First-principles data

* In2GaAs3, film with its surfaces parallel to the (11-20) planes, parent-cubic {110} orientation, thickness of about 11 Å, with replacement of the outermost arsenic by antimony: HSE06@PBE electron affinity 3.9 eV
* Na4H3F(110) surface (P4/mmm), 7.2 Å thick: DFT (LDA) (remark: doubtful: it includes the strain energy of another functional's geometry) surface energy 0.4 J/m2
* MoGeC2(11-20) surface (P3m1), 6.4 Å thick: DFT (r2SCAN) ionization potential 4.7 eV
* GaAl5N6(10-10) surface (P31m), 14.1 Å thick: PBE+D3 (remark: doubtful: it includes the strain energy of another functional's geometry) surface energy 2.5 J/m2